Computed values

1. RhRuV (space group P6_3/mmc): r²SCAN theoretical E_gap 0.00 eV
2. O16Ru7Ti (space group Immm): HSE06 theoretical E_gap 0.76 eV
3. Cu2MnSbO4 (space group P-3m1): HSE06 theoretical E_gap 0.00 eV
4. Au3Sc (space group Pmmn): HSE06 theoretical E_gap 0.00 eV